r²SCAN run on HgZn2Te3 (I-4m2), (100) surface, 6.6 Å film finished: ionization potential (IP) = 5.2 eV
r²SCAN run on ZnSnO₂ (Pm), neutral vacant O site (next to 3 Sn and 1 Zn), 32-atom simulation cell finished: mean outward relaxation of the nearest neighbours around the defect = 0.090 Å, greatest distance moved by any host atom = 0.387 Å
HISS run on PdCr₃N (Pm-3m) (remark: not the ground state; doubtful) finished: electronic density of states near the Fermi level (within about 0.4 eV) = 0.323 states/eV per atom
MGGAC run on GaZnMgPN₄ (Pc) finished: hole effective mass m_h* harmonically averaged over directions = 1.344 m_0
PBEsol run on GaSr₂SbP (P2₁/m), (100)-oriented surface, 20.9 Å thin film finished: calculated bandgap energy = 0.0 eV
PBEsol run on SrGe₂I₆, neutral vacant I site (next to 1 Ge and 2 Sr) in a sheet, 27-atom simulation cell finished: vertical distance between the top and bottom atoms = 3.720 Å, mean outward relaxation of the nearest neighbours around the defect = -0.116 Å, greatest distance moved by any host atom = 0.439 Å
PBEsol+U run on UNCl (P4/nmm) finished: net magnetization = 0.7 Bohr magnetons per atom
PET-OMAD-S (machine-learned potential) run on In₃Ag₂RhLa₃ (P-62m) (remark: without LO-TO splitting) finished: ω_max(Γ) = 159 1/cm
HSE06 run on Cu₆Ag₆RuCo₃ (Pm) (remark: doubtful: it includes the strain energy of another functional's geometry) finished: heat of formation = 0.2 eV atom⁻¹
r²SCAN run on AgAuTa, (110)-cut slab, approx. thickness 8 Å, Cd instead of the outermost Ag finished: electronic density of states near the Fermi level (within about 0.2 eV) = 0.427 states/eV per atom
HISS run on NbK₃Se₂Te₂ (Fmm2), (110)-oriented surface, 8.1 Å thin film (remark: doubtful: it includes the strain energy of another functional's geometry) finished: surface energy σ = 0.2 J/m²
PBEsol+DMFT run on CrKSeTe (R3m), neutral vacant K site, 28-atom simulation cell finished: maximum dynamically screened moment of a d shell in the paramagnetic state = 3.392 Bohr magnetons, maximum instantaneous local moment of a d shell = 3.586 Bohr magnetons